First-principles data

## α-aluminum(III) oxide in R-3c, Fe substituting for Al (FeAl), charge -1, spin 2, about C1 symmetry, nucleus: Al with 6 O at 1.86 to 1.98 Å, 3.43 Å from the atom with the most spin
PBEsol on HSE06 geometries results
remark: the isotropic part lacks core polarization
isotropic ²⁷Al hyperfine coupling a: 2.72 MHz
axial ²⁷Al hyperfine coupling b (A∥ = a + 2b): 0.63 MHz